* N DB with two Ga back bonds and one Al back bond near the Si3N4/Al0.25Ga0.75N interfaces on the polar faces, depth 1.0 Å in the Al0.25Ga0.75N, N-polar (000-1) face against Si3N4, interface 2: HISS (remark: one site in one model; the defect moves or rebonds away from this site; the same calculation in HSE06 failed its lab check on Si and SiC) transition level above valence band of Al0.25Ga0.75N (+1/-1) 1.94 eV